Q: What does GGA-PBEsol give for TlHBr2 (I4/mcm)?
A: The formation energy from the elements is -0.66 eV per atom.